Computed values

Q: What does GGA-PBEsol give for A15 SnV3 (-0.5% uniaxial strain parallel to [110]) (remark: without LO-TO splitting)?
A: The highest-frequency Γ mode without LO–TO splitting is 266 cm-1.

Task: estimate the GFN1-xTB (tight binding) result for Al4P2AsSb (R3m, No. 160) ((0001) in-plane biaxial strain of +1.5%).
Answer: volume per atom 23 A^3/atom

Task: estimate the vdW-DF3-opt1 result for CaB2SiS6 (P1, No. 1).
Answer: ΔH_f -1.0 eV atom⁻¹

Q: What does BEEF-vdW give for InBiO2S (P4mm, No. 99)?
A: The minimum optical phonon frequency ω_min at the Γ point (imaginary modes negative) is 66.04 cm-1.

Task: estimate the HSE06 result for Cu3KCs2As2 (R-3m, No. 166).
Answer: computed energy gap 2.1 eV

Task: estimate the LDA result for ZrSc2CaO6 (R3, No. 146).
Answer: computed energy gap 4.3 eV

Q: What does rVV10 give for iron(II) sulfide (P4/nmm, No. 129) (-1% uniaxial strain parallel to [100]) (remark: without LO-TO splitting)?
A: The highest-frequency Γ mode without LO–TO splitting is 394 cm-1.

Task: estimate the r²SCAN result for Bi6La3Sb2As (C2/m, No. 12).
Answer: DOS within ~0.4 eV of E_F 0.528 states/eV per atom, highest zone-center phonon frequency of the computed cell 137.6 cm-1 and excess enthalpy over a mechanical mixture of P4/mmm LaBi2Sb and P4/mmm LaBi2As -2.432 meV per atom

Task: estimate the GGA-PBEsol result for ZnAu5La (I-4m2, No. 119).
Answer: electron-phonon resistivity at 300 K 28 uOhm cm

Q: What does rSCAN give for In2Sb2TeS3Se2 (Pm)?
A: The effective mass of electrons is 0.23 m_0.

Q: What does AM05 give for Zn3Ga4Ba (P4/mmm, No. 123)?
A: The volume per atom is 20 A^3/atom.

Task: estimate the MS2 result for PdNiCaSi2 (I-4m2, No. 119) (remark: doubtful: it includes the strain energy of another functional's geometry).
Answer: ΔH_f -0.6 eV atom⁻¹

Q: What does GGA-PBEsol give for HgBeS2 (I-42d, No. 122)?
A: The volume per atom is 19 A^3/atom.

Q: What does TPSSh give for AuK3SeS (R3c, No. 161)?
A: The computed energy gap is 3.2 eV.

Q: What does PET-MAD-S 1.6+D3(BJ) (machine-learned potential) give for Li5PS (P4/mmm, No. 123) (+1.6% uniaxial strain parallel to [001])?
A: The volume per atom is 14 A^3/atom.

Q: What does RS-DDH give for strontium thiogallate (I422, No. 97)?
A: The computed energy gap is 4.3 eV.
Experimentally, SrGa2S4 (orthorhombic, Fddd) has a band gap of 4.4 eV.

Q: What does HSE06 give for SnAuLi (P6_3/mmc, No. 194) (remark: doubtful: it includes the strain energy of another functional's geometry)?
A: The ΔH_f is -0.4 eV atom⁻¹.

Q: What does HSE06 give for AlAu2Zr (Fm-3m, No. 225)?
A: The DOS within ~0.2 eV of E_F is 0.287 states/eV per atom and the mean Fermi speed is 8.177 10⁵ m/s.

Q: What does GGA-PBEsol give for AuCsClF2 (C2/m, No. 12)?
A: The ε_s is 5.

Task: estimate the HISS result for NiRh2Sb (I4/mmm, No. 139).
Answer: volume per atom 14 A^3/atom

Q: What does HSE06 give for Au2BaBAs (I4mm, No. 107) (using the BaIr2BAs cell parameters)?
A: The DOS within ~0.2 eV of E_F is 0.411 states/eV per atom.

Q: What does MACE-MPA-0 (machine-learned potential) give for Sr2IrPtCN (F222)?
A: The polycrystalline shear modulus in the Voigt-Reuss-Hill approximation is 33.06 GPa, the E_Hill is 88.11 GPa, the highest zone-center phonon frequency of the computed cell is 878.2 cm-1, the ν (Hill average) is 0.332, the isotropic aggregate V_P is 3.999 km s⁻¹ and the polycrystalline transverse sound velocity is 2.004 km s⁻¹.

Q: What does GGA-PBEsol give for Ga3GdO6 (R3, No. 146)?
A: The computed energy gap is 2.7 eV.

Q: What does r²SCAN give for AlInP2 (P3m1, No. 156)?
A: The volume per atom is 23 A^3/atom.